First-principles data

At the r2SCAN level, O at the Σ11 (332)[11̄0] symmetric tilt grain boundary in bcc Mo (0.93 nm² per solute atom) (remark: not checked against measurements) shows an energy change on moving the solute from an interstitial site in bulk Mo to its most stable site on either fracture surface of -3.81 eV.